Simulation summary

loss of one I atom from adsorbed SiI₃CH₃ to the Si/Ti-terminated Ti₅Si₃(0001) surface, leaving SiI₂CH₃* and I* by optB88-vdW//rev-vdW-DF2 (remark: not checked against measurements; the program warned about an electronic state) => ΔE_rxn (species adsorbed separately) -3.27 eV
Si₃H₈* → SiH₃SiH₂SiH₂* + H* step on Si-terminated t-MoSi₂(112) at a N(CH₃)₂ precoverage of 4.0 nm⁻², 1.24 nm² surface supercell by r²SCAN+rVV10//rev-vdW-DF2 (remark: not checked against measurements) => ΔE_rxn (species adsorbed separately) -0.50 eV
the reaction CoH(PF3)4* → Co(PF3)4* + H* on Co(0001) by r²SCAN+rVV10//rev-vdW-DF2 (remark: this method puts whole depositions too far uphill) => ΔE_rxn (species adsorbed separately) -1.08 eV
dissociation of adsorbed CH₃OH into adsorbed CH₃O and H on Rh(111) with 1.9 preadsorbed Cp ligands per nm², 1.57 nm² surface supercell by rev-vdW-DF2 (remark: not checked against measurements) => ΔE_rxn (species adsorbed separately) -0.12 eV
reaction Al(CH3O)* → Al* + CH3O* on Al-terminated D023-ZrAl3(110) by r²SCAN+rVV10//rev-vdW-DF2 (remark: this method puts whole depositions too far uphill) => ΔE_rxn (species adsorbed separately) -0.50 eV
acetylacetonate release SiIOC(CH₃)(CHC(CH₃)(O))* → acac* + SiI* on mixed Co/Si-terminated CoSi₂(110), acac: acetylacetonate by rev-vdW-DF2 (remark: not checked against measurements) => ΔE_rxn (species adsorbed separately) -0.22 eV
H* + MoBr₂* → HBr* + MoBr* on Si-terminated Mo₅Si₃(110) by RPBE//rev-vdW-DF2 (remark: this method puts whole depositions too far uphill) => ΔE_rxn (species adsorbed separately) 2.20 eV
hydroxyl-covered α-Al₂O₃(0001) surface bearing 15.3 bridging OH groups nm⁻², reaction O-H* + O-SiH3* → (O)2SiH2* + H2 (later ligand exchange; following O-H* + SiH3(NiPr2) → O-SiH3* + HNiPr2; the grafted Si is bonded to one O of the surface), surface cell area 1.37 nm² by rev-vdW-DF2//r²SCAN+rVV10 (remark: not checked against measurements) => E_rxn to the isolated products, best site sampled -0.34 eV
otherwise clean GaAs(110), reaction In(CH3)2* → InCH3* + CH3* (decomposition of an adsorbed fragment; the group's CH3 moves to a surface Ga atom that is three or more bonds from its site, and its In atom bonds to a surface As atom that is two bonds from its site) at two bonded surface atoms (Ga-CH3 and As-In(CH3)2), 1.35 nm² cell by HSE06-D3(BJ)//r²SCAN+rVV10 (remark: not checked against measurements; the surface rearranged as it relaxed) => reaction energy for forming the product at the most favorable site found -0.09 eV
CH₃C* → CH₃* + C* on Al-terminated Ni₂Al₃(101̄1) by rev-vdW-DF2 (remark: not checked against measurements) => ΔE_rxn (species adsorbed separately) -0.04 eV
BPSG with an atomic ratio B:P:Si = 3:2:14 (modeled as Si₂₈B₆P₄O₇₅), reaction B-O + CH3OH → B-OCH3 + H-O of one molecule with one B-O bond, single representative site, bond length 1.35 Å, bond angle 149° at the leaving O, nearest neighbors 3 O for the attacked B and 1 B and 1 Si for the leaving O by rev-vdW-DF2 on r²SCAN+rVV10 geometries (remark: the same calculation in r2SCAN+rVV10 missed its lab check on reaction energies; the glass is a bond-switching model; the attacked bond doesn't fully break; the energy may include a settling of the glass) => reaction energy ΔE referenced to the isolated molecule and the bare glass, negative if favorable 0.16 eV
Ru(101̄0) with 1.1×10¹⁴ cm⁻² Cl adsorbed on the terrace, etch step *RuOCl + *Cl → RuOCl2(g) (the Ru is an adatom, and takes Cl from the terrace), surface unit cell of 0.92 nm² by RPBE//r²SCAN+rVV10 (remark: not checked against measurements; its electronic state is in doubt; r2SCAN+rVV10's magnetism here may be an artefact) => ΔE to the adsorbed final state, prior to desorption 0.42 eV
amorphous SiO2 with 4.1 OH per nm², reaction O-H* + O-Y(OH)2* → (O)2Y(OH)* + H2O (condensation; following O-H* + YCp3 → O-Y(C5H5)2* + CpH and then O-Y(C5H5)2* + H2O → O-Y(C5H5)(OH)* + CpH and then O-Y(C5H5)(OH)* + H2O → O-Y(OH)2* + CpH; the grafted Y is bonded to two O and one OH of the surface), 1.45 nm² cell by HSE06-D3(BJ)//r²SCAN+rVV10 (remark: not checked against measurements; a surface group had already gained or lost an atom, unlike in the equation; may be largely strain; one patch of a glass that a learned potential made; the starting fragment isn't quite the equation's) => ΔE_rxn (to separated products) 0.83 eV, reaction energy excluding product desorption -0.06 eV, volatile by-product desorption energy 0.89 eV
reaction H2* + Cl* → HCl* + H* on Si-terminated NiSi2(111) precovered with 9.5 Cl per nm², 1.15 nm² surface supercell by r²SCAN+rVV10//rev-vdW-DF2 (remark: not checked against measurements; the surface itself rearranges) => ΔE_rxn (species adsorbed separately) -0.16 eV
MgF₂(110) facet, ligand transfer F* + SOCl2 → Cl* + SOFCl, which hands Cl to a top Mg atom (originally bonded to 5 F), surface unit cell of 1.58 nm² by HSE06-D3(BJ)//r²SCAN+rVV10 (remark: not checked against measurements; the product has a lower form) => energy change of reaction, separated reactants to products after desorption 1.03 eV, ΔE_des of the gaseous product 1.03 eV
formation of SiHI₂* and H* from SiH₂I₂* on the Ni/Si-terminated NiSi(111) slab with Ni preadsorbed at an areal density of 7.8 nm⁻², 1.16 nm² surface supercell by rev-vdW-DF2 (remark: not checked against measurements; the surface itself rearranges; an adsorbate has partly split; an adsorbed state may be short-lived; it may split as it lands) => ΔE_rxn (species adsorbed separately) 0.20 eV
fluorinated bixbyite Y2O3(111), with 3.1 bridging F per nm², etch step *YF + HF(g) → *YF-F + H (on 1 O), where F is shared with Y and Y (HF splitting its H-F bond), at a site with one Y that starts bonded to O at 2.21, O at 2.27, O at 2.30, O at 2.32, O at 2.34 and F at 2.40 Å, 1.94 nm² cell by r²SCAN+rVV10 (remark: not checked against measurements) => product energy relative to the separated reactants -1.73 eV
loss of one H atom from adsorbed HCN to the Al/Ru-terminated RuAl(110) surface, leaving CN* and H* by RPBE//rev-vdW-DF2 (remark: not checked against measurements) => ΔE_rxn (species adsorbed separately) 0.11 eV
Hf₂Si₂O₅N₂ in the amorphous state, reaction Hf-O + NH3 → Hf-NH2 + H-O of one molecule with one Hf-O bond, at one 1.89 Å bond picked as typical, with the attacked Hf bonded to 3 O and 2 N, and the leaving O to 1 Si and 1 Hf at an angle of 157° to the bond by PBE0-D3(BJ) on r²SCAN+rVV10 geometries (remark: the same calculation in r2SCAN+rVV10 missed its lab check on reaction energies; a learned potential made the glass; the search is unsure in glasses with a metal; the attacked bond doesn't fully break) => reaction energy ΔE referenced to the isolated molecule and the bare glass, negative if favorable 1.12 eV
the reaction CH3* → CH2* + H* on Al/Co-terminated CoAl(110) precovered with 7.7 CH3 per nm², 0.91 nm² cell by r²SCAN+rVV10//rev-vdW-DF2 (remark: not checked against measurements; the energy of spin polarization is rev-vdW-DF2's; the program warned about an electronic state; the slab's lower magnetic state isn't used) => ΔE_rxn (species adsorbed separately) -0.03 eV
dissociation of Ta(CH₃)₂(NH₃)Cl₂* into Ta(CH₃)₂(NH₂)Cl₂* and H* on N-terminated ε-TaN(101̄1) by rev-vdW-DF2 (remark: this method puts whole depositions too far uphill; a bond is so stretched that an adsorbate may be little more than its pieces) => ΔE_rxn (species adsorbed separately) -1.37 eV
reaction CHCHO* + O* → CHCO* + OH* on the Ir(100) surface by optB88-vdW//rev-vdW-DF2 (remark: not checked against measurements) => ΔE_rxn (species adsorbed separately) -0.20 eV
splitting of surface-bound MoP(PF₃) into surface-bound Mo(PF₃) and one phosphorus adatom on the (001) face of beta-Mo₂N terminated by molybdenum and nitrogen by RPBE//rev-vdW-DF2 (remark: this method puts whole depositions too far uphill) => ΔE_rxn (species adsorbed separately) 0.07 eV
otherwise clean germanium(001)-2×1, strained by +1.5% in-plane, reaction PH2* → PH* + H* (decomposition of an adsorbed fragment; the group's H moves to a surface Ge atom that is two bonds from its site, and its P atom bonds to a surface Ge atom that is two bonds from its site) at the two atoms of one dimer (Ge-PH2 and Ge-H), surface cell area 2.64 nm² by rev-vdW-DF2//r²SCAN+rVV10 (remark: not checked against measurements) => reaction energy for forming the product at the most favorable site found 0.04 eV
La₂Hf₂O₇ in the amorphous state, reaction La-O + H2O → La-OH + H-O of one molecule with one La-O bond, a 2.5-Å bond chosen so that the product is low in energy, with 7 O on the attacked La and 2 Hf plus 1 La on the leaving O at 105° and 108° to the bond by PBE0-D3(BJ) on r²SCAN+rVV10 geometries (remark: the same calculation in r2SCAN+rVV10 missed its lab check on reaction energies; a learned potential made the glass; other bonds change too; the search is unsure in glasses with a metal; the attacked bond doesn't fully break; the energy may include a settling of the glass) => reaction energy ΔE referenced to the isolated molecule and the bare glass, negative if favorable -1.77 eV
the reaction SiH4* → SiH3* + H* on Si-terminated Mo3Si(110) precovered with 17.7 F per nm², 1.35 nm² cell by rev-vdW-DF2 (remark: not checked against measurements; the surface itself rearranges; it may split as it lands; the layer rearranges into a higher form than its reference, and a lower one may exist) => ΔE_rxn (species adsorbed separately) 1.70 eV
HfSiO₄ in the amorphous state, reaction Si-O + NH3 → Si-NH2 + H-O of one molecule with one Si-O bond, at one 1.59 Å bond between the attacked Si (bonded to 4 O) and the leaving O (bonded to 1 Si and 1 Hf, bond angle 117°), selected for its low transition state by rev-vdW-DF2 on r²SCAN+rVV10 geometries (remark: the same calculation in r2SCAN+rVV10 missed its lab check on reaction energies; a learned potential made the glass; other bonds change too; the search is unsure in glasses with a metal; the attacked bond doesn't fully break) => reaction energy ΔE referenced to the isolated molecule and the bare glass, negative if favorable -0.17 eV
HCOOH* → HCOO* + H* on Mo(110) precovered with 3.6 PF₃/nm², 1.12 nm² surface supercell by r²SCAN+rVV10//rev-vdW-DF2 (remark: not checked against measurements) => ΔE_rxn (species adsorbed separately) -1.12 eV
the reaction Ir(CO)2* → Ir(CO)* + CO* on Si-terminated IrSi(011) (axes b < a < c) precovered with 15.3 Si per nm², 1.57 nm² cell by rev-vdW-DF2 (remark: this method puts whole depositions too far uphill; the surface itself rearranges; the layer rearranges into a lower form than its reference; an adsorbed state may be short-lived; the layer is metastable) => ΔE_rxn (species adsorbed separately) 0.21 eV
amorphous Si3N4 with 4.3 NH2 and 4.3 NH per nm², etch step (*N)3Si(NH2) + HF(g) + H2O(g) → (*N)2SiF(NH2) + *NH + H2O(g) (HF breaking the Si-N back bond, with H2O as the proton's relay), at the Si that starts bonded to N at 1.73, N at 1.73, N at 1.79 and N at 1.79 Å, whose 1.79 Å bond breaks, 1.16 nm² cell by HSE06-D3(BJ)//r²SCAN+rVV10 (remark: not checked against measurements; one patch of a glass that a learned potential made; one site of one small amorphous model; the product has a lower form; the surface is metastable, as it has a lower form) => ΔE on going from isolated reactants to isolated products at the preferred site among those tested -1.98 eV
Si(100)-(2×1) slab fully F-capped at the dimers, one F per dimer atom, etch step (*Ge)2(*GeF)SiF + F(g) → (*Ge)(*GeF)SiF2 + *Ge• (F• breaking the Si-Ge back bond, from the Si side; Ge in place of three of the site's Si neighbours), surface unit cell of 1.18 nm² by HSE06-D3(BJ)//r²SCAN+rVV10 (remark: not checked against measurements; its electronic state is in doubt) => reaction energy relative to the separated reactants -3.63 eV
the reaction CH3CH(CH3)N* → CH3C(CH3)N* + H* on Al-terminated NiAl(100) by r²SCAN+rVV10//rev-vdW-DF2 (remark: not checked against measurements) => ΔE_rxn (species adsorbed separately) -0.47 eV